trigonal cesium bismuth bromide (Cs₃Bi₂Br₉) [P3̄m1] by DFT (r2SCAN) => ρ_calc 4.58 g/cm3, atomization energy per atom 2.76 eV/atom [experimental value: density 4.65 g/cm³]
cubic CsPbBr₃ by DD-RSH-CAM with spin-orbit coupling => computed VBM–CBM gap 1.5 eV